formula; case; theory; remark; result
In-doped Σ7 (0001) twist grain boundary in hcp Ru; one solute atom per 1.33 nm²; GGA-PBEsol; only its sign in r2SCAN was checked against measurements; ΔW_sep per solute atom (Rice-Wang), solute at the most stable site of either fracture surface, negative for embrittlement -1.76 eV
W substituting for Ni at the coincidence interface of NiAl(110) with bcc Ta(110); one solute atom per 0.70 nm², matched at 2:3 surface cells, rotated by 0°, Ta strained by 0.1% and 0.1%; GGA-PBEsol; "the same calculation in r2SCAN missed its lab check; an idealized interface, with no sites tried inside the Ta; the conductor would break within itself first"; Rice-Wang change in work of separation per solute atom, solute on the Ta fracture surface (negative if embrittling) 1.46 eV
C54 TiSi2 with Ta substituted on Ti sites at the (131) twin boundary; one solute atom per 0.73 nm², with a the shortest axis and c the longest; GGA-PBEsol; not checked against measurements; ΔW_sep per solute atom (Rice-Wang), solute at the most stable site of either fracture surface, negative for embrittlement -0.02 eV
F solute at the Σ9(114)[1-10] STGB in fcc Cu; one solute atom per 1.08 nm²; RPBE; only its sign in r2SCAN was checked against measurements; free-surface minus interface segregation energy per solute atom (Rice-Wang, negative = embrittling), with the solute at its as-cleaved surface site -1.85 eV